DFT results

O vacancy with 2 N replacing 2 neighboring O near the a-SiO₂/a-InGaZnO₄ interface (model 2), 6.6 Å into the amorphous InGaZnO4 from interface 1 by r2SCAN (remark: one site in one model; a metastable level in HSE06; the glass itself may hold the carrier; involves a charge at which two N have bonded as N2 or its anion; includes a wider rearrangement of the stack; an unsure charge correction; the same calculation in HSE06 missed its lab check) -> thermodynamic charge-state transition energy (+5/+4) measured from the valence band top of amorphous InGaZnO₄ 1.45 eV, thermodynamic charge-state transition energy (+4/+3) measured from the valence band top of amorphous InGaZnO₄ 1.46 eV